Simulation summary

According to HSE06 on r²SCAN geometries, an O atom (bonded to 3 In; 1.73 Å from the defect) at interstitial H (charge -1; as a hydroxyl; nearest metals In at 2.4 Å, In at 2.5 Å, In at 2.9 Å, Ga at 2.9 Å and Ga at 3.3 Å) in amorphous In-Ga-Zn oxide (In:Ga:Zn = 3:1:1) (remark: such values missed their lab check; a learned potential made the glass; metals trap two of the electrons, and in HSE06 such forms are almost never as stable as charge +1; the sign means little, as η is near 1) has a ¹⁷O quadrupolar coupling constant C_Q of -1.54 MHz.